Computed values

compound	case	functional	remark	binding energy against the free atom (positive if bound) [eV]
single adatom of Fe on a one-layer-thick WS₂ sheet	no chemical reaction with the support	DFT (PBEsol)	the same calculation in r2SCAN+rVV10 missed its lab check	2.57
a single Bi adatom on bare Ge(100), with buckled dimers (p(2×2))	unreacted with the surface	HSE06+D3(BJ)//r²SCAN+rVV10	the same calculation in r2SCAN+rVV10 missed its lab check; may include a change of the surface itself	2.49
a single Nb adatom on hydroxylated α-Al2O3(0001), with 15.3 bridging OH per nm²	unreacted with the surface	DFT (PBEsol)	the same calculation in r2SCAN+rVV10 missed its lab check; rests on an intact structure that is metastable against reacting with the surface; the program warned about an electronic state	1.45
a single Sn adatom on W(110), with half a layer of O in threefold hollows (2×1)	unreacted with the surface	RPBE	the same calculation in r2SCAN+rVV10 missed its lab check	2.83